Computed values

## CaMg11Al (C2/m)
r2SCAN results
states at the Fermi level per eV per atom of its element (Ca 3d): 0.70
states at the Fermi level per eV per atom of its element (Al 3p): 0.42